## palladium monosilicide (#221)
PET-OMat-S (machine-learned potential) results
E_f: -0.28 eV/atom
expt.: PdSi (Pnma): formation enthalpy = -57.7 kJ/mol (298 K)

## Pb3SiC (Ima2)
PET-OMAD-S (machine-learned potential) results
E_f: 0.51 eV/atom

## Cs3SnSb3 (#8)
LAK results
remark: doubtful: it includes the strain energy of another functional's geometry
E_f: -0.48 eV/atom

## Ni4ZnGaN2 (#187)
OFR2 results
remark: doubtful: it includes the strain energy of another functional's geometry
E_f: 0.06 eV/atom

## C6H6BrNO (#4)
rVV10 results
E_f: -0.22 eV/atom

## Li2US3 (#12)
SevenNet-0 (machine-learned potential) results
E_f: -1.39 eV/atom

## La3In4Ge2 (#12)
r2SCAN meta-GGA results
E_f: -0.70 eV/atom

## In4Ga3P5Bi2 (#160)
DFT (PBEsol) results
E_f: -0.03 eV/atom

## ordered AlP0.5As0.5 (#31)
vdW-DF-cx results
remark: doubtful: it includes the strain energy of another functional's geometry
E_f: -0.54 eV/atom

## MgMnSn2O6 (R3)
r2SCAN+rVV10 results
remark: doubtful: it includes the strain energy of another functional's geometry
E_f: -2.16 eV/atom

## Sc3Ti5N8 (#166)
MACE-MPA-0 (machine-learned potential) results
E_f: -1.85 eV/atom

## YV2Co2 (I4/mmm)
DFT (PBEsol) results
E_f: -0.16 eV/atom